Relaxed structures from a DFT study of Ti on Ge's site at the 90° Shockley partial in Ge (Fd-3m)

They can include metastable forms and reference structures, such as a clean host or a free molecule. Learned potentials proposed many of the starting structures, and made any amorphous part.

The defect in the dipole's cell (Ge575Ti, charge -1, net moment 1 μB), relaxed in r2SCAN:
576
Lattice="19.6782 -19.7375 0.0104 21.9969 19.7375 -0.0297 0 0 16.0607" pbc="T T T"
Ge 20.501 -16.857 0.03
Ge 22.782 -16.021 0.022
Ge 15.726 -13.569 0.025
Ge 22.69 -13.565 0.013
Ge 18.046 -12.74 0.023
Ge 24.967 -12.702 0.006
Ge 11.008 -10.304 0.027
Ge 18.018 -10.271 0.014
Ge 24.936 -10.263 -0.002
Ge 13.343 -9.455 0.002
Ge 20.34 -9.45 0.007
Ge 20.374 -6.986 0.004
Ge 15.731 -6.158 0.003
Ge 22.699 -6.162 -0.005
Ge 8.61 -6.146 0.016
Ge 36.292 -3.765 0.025
Ge 8.526 -3.669 0.005
Ge 15.835 -3.688 0.001
Ge 22.811 -3.699 -0.008
Ge 3.823 -2.878 0.032
Ge 18.208 -2.877 -0.004
Ge 38.253 -0.454 0.026
Ge 18.529 -0.424 0.002
Ge 35.498 2.813 0.032
Ge 7.673 2.918 -0.001
Ge 21.158 2.872 -0.007
Ge 14.36 3.022 0.012
Ge 30.646 3.574 0.035
Ge 23.508 3.699 -0.01
Ge 37.805 3.7 0.011
Ge 16.662 3.769 -0.004
Ge 30.652 6.074 0.018
Ge 16.72 6.206 -0.001
Ge 23.613 6.161 -0.008
Ge 32.999 6.926 0.01
Ge 19.026 7.011 -0.007
Ge 25.956 6.969 -0.004
Ge 25.982 9.44 -0.002
Ge 19.042 9.46 -0.001
Ge 14.451 10.267 0.016
Ge 21.347 10.284 -0.006
Ge 28.316 10.256 0.012
Ge 14.412 12.702 0.034
Ge 21.309 12.742 -0.001
Ge 28.287 12.736 0.002
Ge 16.696 13.531 -0.002
Ge 23.615 13.564 -0.004
Ge 23.516 16.024 0.001
Ge 18.876 16.826 0.01
Ge 3.495 -0.414 0.097
Ge 1.13 0.415 0.055
Ge 7.951 0.449 0.08
Ge 35.913 0.357 0.057
Ge 13.926 0.644 0.272
Ti 33.187 -0.871 0.465
Ge 11.607 0.651 1.306
Ge 11.044 3.003 1.84
Ge 12.196 -6.083 1.947
Ge 12.233 -3.577 1.877
Ge 29.013 -0.471 1.911
Ge 24.365 0.4 1.915
Ge 8.719 7.076 1.933
Ge 17.04 -16.845 2.039
Ge 19.336 -16.013 2.038
Ge 19.234 -13.554 2.027
Ge 26.127 -13.523 1.998
Ge 14.505 -12.793 2.033
Ge 21.536 -12.73 2.018
Ge 14.503 -10.297 2.018
Ge 21.502 -10.272 2.011
Ge 28.381 -10.237 1.972
Ge 16.84 -9.46 2.024
Ge 30.697 -9.474 1.989
Ge 9.838 -9.44 2.033
Ge 23.804 -9.438 2.007
Ge 30.688 -7.051 1.987
Ge 16.876 -6.98 2.022
Ge 23.835 -6.986 2.002
Ge 9.842 -6.929 2.019
Ge 19.221 -6.167 2.013
Ge 26.145 -6.169 1.987
Ge 32.952 -6.164 2.042
Ge 5.029 -3.689 2.044
Ge 19.332 -3.699 2.013
Ge 26.248 -3.715 1.987
Ge 21.682 -2.872 1.997
Ge 28.559 -2.91 2.002
Ge 35.184 -2.892 2.029
Ge 14.678 -2.815 1.985
Ge 21.986 -0.418 1.976
Ge 17.495 0.426 2.031
Ge 39.364 0.427 2.014
Ge 4.265 2.889 2.023
Ge 17.721 2.883 2.008
Ge 24.674 2.855 1.98
Ge 34.163 3.511 2.029
Ge 27.073 3.631 1.971
Ge 20.044 3.708 2.001
Ge 6.51 3.772 1.984
Ge 13.273 3.901 1.993
Ge 34.169 6.036 2.015
Ge 27.135 6.115 1.988
Ge 20.146 6.166 2
Ge 13.298 6.306 2.003
Ge 29.496 6.914 2.036
Ge 15.607 7.042 2.006
Ge 22.467 6.994 1.998
Ge 29.507 9.42 2.017
Ge 15.605 9.471 2.015
Ge 22.498 9.457 2.003
Ge 17.898 10.289 2.005
Ge 24.82 10.279 2.002
Ge 17.853 12.734 2.008
Ge 24.791 12.747 2.007
Ge 20.144 13.559 2.008
Ge 27.113 13.58 2.009
Ge 20.044 16.01 2.014
Ge 22.324 16.849 2.008
Ge 22.013 19.313 2.018
Ge 32.879 -3.701 2.056
Ge 7.352 -2.827 2.05
Ge 15.18 -0.384 2.081
Ge 4.67 0.437 2.103
Ge 31.749 2.638 2.07
Ge 7.084 -0.355 2.205
Ge 34.845 -0.409 2.23
Ge 31.465 0.127 2.206
Ge 11.741 -0.356 3.61
Ge 11.128 -2.764 3.912
Ge 25.412 -0.428 3.945
Ge 27.753 0.347 3.854
Ge 9.888 3.857 3.861
Ge 9.874 6.282 3.916
Ge 20.511 -16.848 4.047
Ge 22.79 -16.009 4.041
Ge 15.746 -13.557 4.036
Ge 22.69 -13.557 4.027
Ge 18.062 -12.733 4.034
Ge 24.978 -12.726 4.016
Ge 11.006 -10.31 4.035
Ge 18.029 -10.27 4.026
Ge 24.94 -10.282 4.01
Ge 20.348 -9.45 4.02
Ge 27.232 -9.462 3.988
Ge 13.333 -9.43 4.016
Ge 20.381 -6.99 4.015
Ge 27.236 -7.036 3.994
Ge 13.35 -6.924 3.99
Ge 29.544 -6.298 3.995
Ge 22.701 -6.16 4.007
Ge 8.68 -6.057 4.037
Ge 15.712 -6.129 4.027
Ge 29.573 -3.896 3.996
Ge 22.81 -3.703 4
Ge 36.305 -3.746 4.037
Ge 15.79 -3.647 4.032
Ge 8.667 -3.534 4.03
Ge 3.796 -2.884 4.042
Ge 18.185 -2.862 4.022
Ge 25.134 -2.881 3.986
Ge 1.142 0.426 4.037
Ge 20.882 0.417 4.016
Ge 28.19 2.786 4.009
Ge 14.295 2.91 3.976
Ge 21.172 2.872 4.003
Ge 35.526 2.878 4.031
Ge 7.622 3.018 4.018
Ge 16.607 3.715 4.01
Ge 23.523 3.695 3.986
Ge 37.839 3.72 4.017
Ge 16.697 6.169 4.01
Ge 23.625 6.164 3.997
Ge 32.998 6.916 4.02
Ge 19.007 6.989 4.005
Ge 25.971 6.974 3.991
Ge 12.161 7.08 4.006
Ge 19.032 9.442 4.007
Ge 12.151 9.5 4.008
Ge 26.002 9.455 4.002
Ge 14.454 10.288 4.012
Ge 21.337 10.272 4.011
Ge 28.34 10.293 4.013
Ge 14.423 12.724 4.022
Ge 21.3 12.73 4.014
Ge 28.335 12.79 4.01
Ge 16.708 13.547 4.02
Ge 23.603 13.556 4.012
Ge 23.498 16.014 4.014
Ge 18.891 16.845 4.024
Ge 3.472 -0.42 4.05
Ge 18.507 -0.408 4.076
Ge 38.341 -0.423 4.053
Ge 14.036 0.448 4.06
Ge 36.036 0.452 4.112
Ge 30.64 3.519 4.089
Ge 30.654 6.039 4.063
Ge 31.796 -2.984 4.161
Ge 8.048 0.629 4.308
Ge 31.275 -0.614 4.639
Ge 10.359 0.642 5.346
Ge 28.964 -0.63 5.716
Ge 10.923 2.984 5.869
Ge 19.231 -13.558 6.047
Ge 26.123 -13.509 6.038
Ge 14.554 -12.737 6.042
Ge 21.534 -12.735 6.039
Ge 14.527 -10.259 6.023
Ge 21.496 -10.278 6.031
Ge 28.385 -10.255 5.991
Ge 23.799 -9.451 6.017
Ge 30.684 -9.454 6.025
Ge 9.836 -9.448 6.042
Ge 16.86 -9.443 6.031
Ge 16.891 -6.974 6.023
Ge 23.821 -7.003 6.015
Ge 30.68 -7.033 6.026
Ge 9.841 -6.941 6.04
Ge 19.233 -6.163 6.02
Ge 26.126 -6.196 6.002
Ge 12.189 -6.091 6.014
Ge 26.194 -3.758 6
Ge 5.01 -3.708 6.038
Ge 19.345 -3.701 6.016
Ge 12.219 -3.587 5.987
Ge 28.497 -3.005 5.976
Ge 21.693 -2.871 6.007
Ge 35.173 -2.913 6.045
Ge 7.313 -2.822 6.027
Ge 22.004 -0.419 6.01
Ge 24.347 0.417 5.97
Ge 4.268 2.9 6.039
Ge 17.709 2.874 6.018
Ge 24.647 2.871 6.002
Ge 13.234 3.746 5.992
Ge 20.04 3.7 6.007
Ge 27.023 3.672 5.989
Ge 6.519 3.793 6.047
Ge 27.116 6.144 6.007
Ge 34.23 6.147 6.032
Ge 13.267 6.192 5.997
Ge 20.143 6.162 6.011
Ge 29.473 6.946 6.032
Ge 8.732 7.049 5.952
Ge 15.57 7.006 6.011
Ge 22.469 6.983 6.007
Ge 22.497 9.447 6.014
Ge 29.498 9.439 6.024
Ge 15.584 9.452 6.018
Ge 17.89 10.26 6.013
Ge 24.82 10.265 6.012
Ge 17.86 12.704 6.014
Ge 24.785 12.733 6.015
Ge 20.146 13.555 6.023
Ge 27.103 13.564 6.016
Ge 20.053 16.011 6.03
Ge 22.336 16.851 6.029
Ge 22.094 19.324 6.047
Ge 17.035 -16.85 6.067
Ge 19.334 -16.017 6.059
Ge 32.979 -6.253 6.066
Ge 32.95 -3.833 6.115
Ge 14.632 -2.814 6.065
Ge 6.8 -0.383 6.138
Ge 34.934 -0.442 6.063
Ge 4.494 0.432 6.087
Ge 17.325 0.43 6.085
Ge 39.441 0.432 6.051
Ge 31.997 2.787 6.114
Ge 34.316 3.673 6.059
Ge 14.898 -0.346 6.198
Ge 32.628 0.373 6.404
Ge 10.226 -0.389 7.624
Ge 27.94 0.341 7.802
Ge 10.849 -2.802 7.919
Ge 25.519 -0.43 7.931
Ge 9.889 3.841 7.911
Ge 22.697 -13.556 8.047
Ge 24.975 -12.691 8.038
Ge 18.021 -10.267 8.045
Ge 24.948 -10.248 8.029
Ge 13.342 -9.453 8.032
Ge 20.343 -9.447 8.038
Ge 27.249 -9.43 7.999
Ge 13.375 -6.964 8.005
Ge 20.374 -6.984 8.034
Ge 27.269 -6.99 8.01
Ge 15.73 -6.157 8.033
Ge 22.698 -6.16 8.024
Ge 29.576 -6.188 8.028
Ge 8.609 -6.145 8.045
Ge 36.319 -3.791 8.027
Ge 8.525 -3.668 8.035
Ge 15.833 -3.687 8.03
Ge 22.806 -3.698 8.02
Ge 29.608 -3.741 8.028
Ge 18.206 -2.876 8.023
Ge 25.139 -2.875 8.003
Ge 18.53 -0.423 8.027
Ge 38.346 -0.433 8.046
Ge 20.868 0.419 7.999
Ge 36.039 0.381 8.048
Ge 28.21 2.808 7.965
Ge 7.672 2.917 8.03
Ge 21.157 2.873 8.018
Ge 14.36 3.02 8.04
Ge 30.625 3.582 8.041
Ge 23.505 3.699 8.011
Ge 16.662 3.769 8.02
Ge 30.648 6.085 8.034
Ge 16.72 6.206 8.018
Ge 23.611 6.161 8.018
Ge 9.865 6.263 7.96
Ge 32.996 6.936 8.032
Ge 12.164 7.038 8
Ge 19.026 7.011 8.02
Ge 25.955 6.969 8.017
Ge 25.981 9.44 8.024
Ge 12.157 9.458 8.003
Ge 19.043 9.46 8.025
Ge 14.457 10.256 8.037
Ge 21.349 10.281 8.023
Ge 28.314 10.259 8.032
Ge 21.311 12.739 8.03
Ge 28.286 12.738 8.027
Ge 16.716 13.512 8.02
Ge 23.617 13.562 8.029
Ge 23.517 16.022 8.036
Ge 18.892 16.836 8.037
Ge 20.511 -16.852 8.07
Ge 22.79 -16.014 8.058
Ge 15.735 -13.562 8.058
Ge 18.053 -12.734 8.055
Ge 11.005 -10.296 8.055
Ge 3.824 -2.879 8.067
Ge 3.511 -0.413 8.147
Ge 1.157 0.421 8.122
Ge 7.947 0.449 8.112
Ge 35.526 2.822 8.07
Ge 37.828 3.71 8.053
Ge 14.429 12.687 8.063
Ge 31.921 -2.985 8.16
Ge 13.927 0.642 8.3
Ge 32.485 -0.643 8.686
Ge 11.608 0.648 9.334
Ge 34.756 -0.636 9.847
Ge 12.233 -3.575 9.908
Ge 28.78 -0.446 9.942
Ge 24.34 0.406 9.944
Ge 11.045 3 9.869
Ge 26.124 -13.528 10.03
Ge 14.498 -10.299 10.049
Ge 21.5 -10.274 10.042
Ge 28.374 -10.251 10.003
Ge 30.688 -9.498 10.018
Ge 23.803 -9.439 10.038
Ge 30.677 -7.08 10.019
Ge 23.831 -6.987 10.031
Ge 9.842 -6.926 10.049
Ge 19.217 -6.169 10.043
Ge 26.14 -6.168 10.017
Ge 12.196 -6.081 9.978
Ge 19.324 -3.7 10.042
Ge 26.232 -3.714 10.015
Ge 21.672 -2.873 10.023
Ge 28.545 -2.911 10.045
Ge 14.679 -2.814 10.016
Ge 21.968 -0.418 10.005
Ge 17.721 2.887 10.035
Ge 24.658 2.86 10.008
Ge 27.052 3.643 9.999
Ge 20.045 3.708 10.031
Ge 6.51 3.768 10.017
Ge 13.274 3.897 10.021
Ge 34.154 6.048 10.039
Ge 27.127 6.126 10.016
Ge 20.146 6.167 10.03
Ge 13.3 6.301 10.03
Ge 15.611 7.029 10.03
Ge 22.468 6.992 10.028
Ge 8.715 7.066 9.963
Ge 29.502 9.432 10.038
Ge 15.613 9.452 10.036
Ge 22.497 9.455 10.034
Ge 17.901 10.283 10.036
Ge 24.821 10.275 10.033
Ge 17.859 12.728 10.043
Ge 24.792 12.743 10.039
Ge 20.146 13.557 10.04
Ge 27.113 13.576 10.04
Ge 20.04 16.008 10.047
Ge 22.321 16.846 10.044
Ge 17.04 -16.858 10.082
Ge 19.335 -16.017 10.075
Ge 19.231 -13.559 10.06
Ge 14.499 -12.797 10.062
Ge 21.534 -12.732 10.051
Ge 16.837 -9.463 10.054
Ge 9.836 -9.435 10.062
Ge 16.872 -6.983 10.052
Ge 32.966 -6.291 10.107
Ge 5.03 -3.692 10.077
Ge 35.211 -3.025 10.058
Ge 7.353 -2.829 10.083
Ge 15.184 -0.383 10.11
Ge 4.676 0.435 10.149
Ge 17.5 0.428 10.059
Ge 39.347 0.413 10.086
Ge 31.694 2.763 10.122
Ge 4.266 2.885 10.059
Ge 34.162 3.523 10.056
Ge 29.485 6.932 10.052
Ge 22.004 19.309 10.074
Ge 32.947 -3.871 10.164
Ge 7.088 -0.357 10.242
Ge 31.069 0.354 10.375
Ge 11.744 -0.356 11.64
Ge 11.13 -2.764 11.943
Ge 27.66 0.376 11.939
Ge 9.889 3.85 11.891
Ge 9.872 6.272 11.945
Ge 24.974 -12.731 12.047
Ge 24.934 -10.287 12.04
Ge 20.337 -9.463 12.049
Ge 27.227 -9.469 12.017
Ge 13.331 -9.429 12.047
Ge 20.371 -7 12.044
Ge 27.227 -7.042 12.023
Ge 13.349 -6.923 12.02
Ge 29.537 -6.311 12.021
Ge 22.69 -6.167 12.036
Ge 29.566 -3.905 12.027
Ge 22.792 -3.709 12.026
Ge 25.11 -2.884 12.013
Ge 25.346 -0.426 11.992
Ge 38.13 -0.444 12.037
Ge 35.692 0.333 11.988
Ge 28.154 2.812 12.046
Ge 14.296 2.91 12.007
Ge 21.17 2.873 12.035
Ge 7.624 3.013 12.049
Ge 16.609 3.715 12.041
Ge 23.521 3.696 12.024
Ge 37.791 3.673 12.044
Ge 16.698 6.169 12.043
Ge 23.624 6.164 12.031
Ge 19.008 6.989 12.038
Ge 25.971 6.974 12.028
Ge 12.16 7.065 12.034
Ge 19.031 9.442 12.043
Ge 12.15 9.481 12.036
Ge 26.001 9.455 12.035
Ge 14.467 10.226 12.049
Ge 21.337 10.271 12.043
Ge 28.34 10.291 12.045
Ge 21.298 12.729 12.048
Ge 28.336 12.788 12.042
Ge 23.602 13.552 12.045
Ge 23.495 16.01 12.048
Ge 20.508 -16.854 12.081
Ge 22.787 -16.013 12.073
Ge 15.716 -13.592 12.066
Ge 22.686 -13.562 12.059
Ge 18.038 -12.756 12.064
Ge 11.003 -10.305 12.065
Ge 18.015 -10.288 12.056
Ge 8.681 -6.058 12.069
Ge 15.712 -6.129 12.058
Ge 36.306 -3.771 12.102
Ge 15.789 -3.646 12.063
Ge 8.669 -3.536 12.062
Ge 3.794 -2.889 12.075
Ge 18.184 -2.86 12.053
Ge 3.464 -0.425 12.091
Ge 18.507 -0.406 12.109
Ge 1.129 0.419 12.085
Ge 14.04 0.448 12.09
Ge 20.883 0.417 12.055
Ge 35.462 2.815 12.053
Ge 30.585 3.604 12.14
Ge 30.63 6.096 12.091
Ge 32.991 6.922 12.053
Ge 14.446 12.639 12.072
Ge 16.706 13.523 12.061
Ge 18.877 16.844 12.057
Ge 31.803 -3.024 12.181
Ge 8.056 0.625 12.341
Ge 31.234 -0.656 12.637
Ge 10.365 0.641 13.378
Ge 28.925 -0.664 13.73
Ge 10.925 2.983 13.901
Ge 28.376 -10.27 14.019
Ge 23.788 -9.463 14.047
Ge 30.675 -9.479 14.049
Ge 30.666 -7.065 14.048
Ge 23.807 -7.015 14.043
Ge 26.11 -6.21 14.029
Ge 12.19 -6.091 14.045
Ge 26.162 -3.773 14.02
Ge 19.343 -3.703 14.047
Ge 12.22 -3.587 14.018
Ge 28.461 -3.04 14.002
Ge 21.691 -2.873 14.042
Ge 24.34 0.417 14.038
Ge 39.295 0.401 14.048
Ge 24.644 2.871 14.042
Ge 13.235 3.745 14.025
Ge 20.041 3.699 14.042
Ge 27.019 3.675 14.048
Ge 27.115 6.147 14.048
Ge 13.267 6.191 14.03
Ge 20.143 6.162 14.044
Ge 8.727 7.038 13.98
Ge 22.469 6.983 14.041
Ge 22.497 9.446 14.046
Ge 24.82 10.263 14.045
Ge 24.786 12.731 14.047
Ge 27.105 13.559 14.048
Ge 17.004 -16.868 14.089
Ge 19.31 -16.035 14.083
Ge 19.216 -13.574 14.075
Ge 26.119 -13.516 14.068
Ge 14.539 -12.748 14.071
Ge 21.521 -12.747 14.067
Ge 14.521 -10.268 14.052
Ge 21.485 -10.29 14.06
Ge 9.836 -9.449 14.077
Ge 16.855 -9.449 14.061
Ge 16.889 -6.978 14.054
Ge 9.842 -6.942 14.072
Ge 32.967 -6.311 14.069
Ge 19.23 -6.166 14.051
Ge 5.012 -3.712 14.069
Ge 35.114 -2.946 14.096
Ge 7.315 -2.825 14.058
Ge 14.633 -2.813 14.097
Ge 34.73 -0.475 14.116
Ge 21.999 -0.42 14.056
Ge 4.501 0.429 14.114
Ge 17.326 0.431 14.12
Ge 31.935 2.814 14.106
Ge 4.268 2.896 14.068
Ge 17.708 2.876 14.052
Ge 34.274 3.65 14.08
Ge 6.518 3.788 14.076
Ge 34.216 6.129 14.061
Ge 15.573 6.996 14.052
Ge 29.469 6.957 14.085
Ge 15.588 9.437 14.068
Ge 29.496 9.445 14.062
Ge 17.888 10.259 14.053
Ge 17.853 12.705 14.061
Ge 20.138 13.557 14.054
Ge 20.044 16.015 14.061
Ge 22.326 16.852 14.058
Ge 22.003 19.317 14.058
Ge 32.901 -3.909 14.158
Ge 6.805 -0.386 14.168
Ge 14.898 -0.344 14.23
Ge 32.309 0.394 14.513
Ge 10.229 -0.39 15.656
Ge 28.015 0.312 15.873
Ge 9.89 3.843 15.942
Ge 27.234 -9.452 16.026
Ge 13.376 -6.966 16.036
Ge 27.244 -7.02 16.035
Ge 29.545 -6.241 16.048
Ge 29.552 -3.819 16.042
Ge 25.145 -2.877 16.038
Ge 31.751 -2.874 16.041
Ge 10.85 -2.803 15.95
Ge 25.566 -0.435 15.974
Ge 20.865 0.418 16.04
Ge 28.236 2.79 16.002
Ge 9.864 6.265 15.991
Ge 12.163 7.04 16.032
Ge 12.155 9.461 16.035
